Computed values

| Formula | Space group | Case | Theory | Remark | Result | measured |
|---|---|---|---|---|---|---|
| Cr2ZrO8 | No. 31 | - | r²SCAN | - | RMS atomic displacement (Cr, a axis, 298 K) 0.106 Å; √⟨u_b²⟩ of Cr at 298 K 0.132 Å; u_rms,∥c(Cr, 298 K) 0.130 Å; RMS atomic displacement (Zr, a axis, 298 K) 0.088 Å; √⟨u_b²⟩ of Zr at 298 K 0.126 Å; u_rms,∥c(Zr, 298 K) 0.105 Å | - |
| orthorhombic Y2TiO5 | - | holes | HSE06 with spin–orbit coupling | - | maximum PF/τ at 900 K 26 ×10¹⁰ W/(m K² s) | - |
| ordered CuGa0.5Al0.5Se2 | No. 82 | - | GW (G0W0 from r²SCAN) | - | calculated bandgap 1.86 eV | CuGa0.5Al0.5Se2 (alloy): band gap 2.21 eV (single crystal, 10 K, from A exciton series, wavelength-modulated reflectivity) |
| BiI3(01-12) deposited on BaSrTi2O6(110) [perovskite (100)] | - | - | r²SCAN+rVV10 with HSE06 band edges | this method missed its lab check | barrier height for electrons going from BaSrTi2O6 to BiI3 0.24 eV | - |
| Sc2CoGaSe | P4/nmm | - | r²SCAN with spin–orbit coupling | - | MCA constant -0.037 MJ/m³; magnetic anisotropy energy (MAE) -0.021 meV per magnetic atom | - |
| P63/mmc La(0001) on Pm-3m Ca3BiN(110) | - | - | r²SCAN+rVV10 with HSE06 band edges | this method failed a lab check: a barrier's change between two metals on one substrate | Schottky barrier height for holes 0.58 eV | - |
| niobium pentoxide | No. 1 | oxygen vacancy defect, Wyck. 1a, frac. coords. 0.86 0.31 0.41 | r²SCAN with HSE06 band edges | further charges may be stable | (2+/1+) CTL below the CBM 0.69 eV | - |
| MgTi2S4 | No. 12 | - | r²SCAN with spin–orbit coupling | - | Ti orbital moment for magnetization along [−0.02 0 1] -0.017 μB | - |
| ordered Hg0.5Cd0.5Te | No. 31 | - | r²SCAN+rVV10 | - | mercury electric field gradient (Vzz) 0.23 ×10²¹ V/m²; Hg-site field-gradient asymmetry parameter 0.73; unsigned quadrupole coupling constant (QCC) of Hg 2.11 MHz; highest zero-field quadrupole resonance frequency of the Hg nuclei 1.15 MHz | - |
| AgInTe2(001) deposited on InSb(100), coincidence cell 2 | - | - | r²SCAN+rVV10 with HSE06 band edges | not checked against measurements | barrier height for holes going from AgInTe2 to InSb -0.17 eV | - |
| Ti3Mn2Cu | P4/mmm | - | r²SCAN | - | Curie temperature 1180 K; mean-field estimate of the ordering temperature 1550 K; θCW 1550 K; spin-wave bandwidth 481 meV | - |
| ordered Cs0.5Rb1.5HgPb | No. 6 | - | r²SCAN | - | mercury electric field gradient (Vzz) -54.6 ×10²¹ V/m²; Hg-site field-gradient asymmetry parameter 0.36 | - |
| NiRu2IrAl4 | No. 166 | Ir-193 Moessbauer spectrometry | r²SCAN | - | iridium quadrupole splitting Δ -0.10 mm/s; iridium electric field gradient (Vzz) -0.63 ×10²¹ V/m²; Ir-site field-gradient asymmetry parameter 0.00 | - |
| Hf2TlC MAX phase | - | holes | HSE06 with spin–orbit coupling | - | Seebeck coefficient α for a doping density of 1e+18/cm³ at 600 K 5 μV/K; Seebeck coefficient α for a doping density of 1e+19/cm³ at 600 K 5 μV/K; Seebeck coefficient α for a doping density of 1e+20/cm³ at 600 K 5 μV/K | - |
| Zr3Ir2AuZn3 | No. 189 | Au-197 Moessbauer spectrometry | r²SCAN | - | gold quadrupole splitting Δ 2.54 mm/s; gold electric field gradient (Vzz) 24.0 ×10²¹ V/m²; Au-site field-gradient asymmetry parameter 0.00 | - |
| Sr2Au2Sn | Immm | - | r²SCAN | - | gold electric field gradient (Vzz) 37.3 ×10²¹ V/m²; Au-site field-gradient asymmetry parameter 0.13 | - |
| Tl3BS3 | No. 11 | boron self-interstitial, growth conditions giving the lowest defect formation energy | r²SCAN with HSE06 band edges | further charges may be stable | defect formation energy at the valence band maximum (q = +3) -0.24 eV; defect formation energy at the valence band maximum (q = +2) 0.65 eV; defect formation energy at the valence band maximum (q = +1) 1.36 eV; defect formation energy at the valence band maximum (q = 0) 2.50 eV; defect formation energy at the valence band maximum (q = -1) 3.86 eV | - |
| Rb3V5O14 | No. 157 | temp. 300 K | r²SCAN | - | κL,c 0.53 W/(m K) | - |
| La6CP2 | P21/c | - | r²SCAN+rVV10 | - | enthalpy of formation -0.85 eV per atom | - |
| Fe3(AsO4)2(O2)4 | No. 2 | - | r²SCAN+U | - | C44 30.0 GPa; C55 36.7 GPa; C66 26.7 GPa; C14 4.7 GPa; C15 19.2 GPa; C16 8.3 GPa | - |
| BaPt2Sn | No. 59 | - | r²SCAN | - | platinum electric field gradient (Vzz) 27.9 ×10²¹ V/m²; Pt-site field-gradient asymmetry parameter 0.03 | - |
| ordered Ga0.5Al0.5Sb | No. 115 | aluminum vacancy defect, growth conditions giving the lowest defect formation energy | r²SCAN+rVV10 with HSE06 band edges | - | formation energy with the Fermi level at midgap 2.08 eV | - |
| BaSr6Au3 | No. 11 | - | r²SCAN | - | total magnetic moment per atom 0.00 μB per atom | - |
| Li5AuO4 | No. 12 | Au-197 Moessbauer spectrometry | r²SCAN | - | gold quadrupole splitting Δ 2.42 mm/s; gold electric field gradient (Vzz) 22.8 ×10²¹ V/m²; Au-site field-gradient asymmetry parameter 0.09 | - |
| Sr2PtZn | Amm2 | - | r²SCAN | - | platinum electric field gradient (Vzz) 14.9 ×10²¹ V/m²; Pt-site field-gradient asymmetry parameter 0.64 | - |
| SiO2–MoTa interface | - | - | r²SCAN | a learned potential made the glass | work of separation W_sep without relaxation 1.894 J/m^2 | - |
| NaAg2OsBr8 | No. 10 | - | r²SCAN+rVV10 | - | silver electric field gradient (Vzz) 0.61 ×10²¹ V/m²; Ag-site field-gradient asymmetry parameter 0.25 | - |
| Bi2Te2S/GeBi2Te4 van der Waals heterostructure | - | - | r²SCAN+rVV10 | - | interface dipole energy 0.029 eV | - |
| MgNi2IrO6 | No. 146 | - | r²SCAN+U | - | iridium electric field gradient (Vzz) 4.43 ×10²¹ V/m²; Ir-site field-gradient asymmetry parameter 0.00 | - |
| BaV(PO4)2 | No. 12 | - | r²SCAN+U | - | square root of the per-axis mean-square displacement (MSD) of Ba at 298 K 0.102 Å; square root of the per-axis mean-square displacement (MSD) of V at 298 K 0.069 Å; square root of the per-axis mean-square displacement (MSD) of P at 298 K 0.069 Å; square root of the per-axis mean-square displacement (MSD) of O at 298 K 0.098 Å | - |
| strontium stannate | No. 63 | strontium vacancy defect | HSE | further charges may be stable | (2+/0) CTL above the VBM 0.81 eV | - |
| scheelite-type scandium vanadate | - | zirconium atom occupying a scandium lattice site, growth conditions giving the lowest defect formation energy | r²SCAN with HSE06 band edges | further charges may be stable | defect formation energy at the valence band maximum (q = 0) 0.48 eV | - |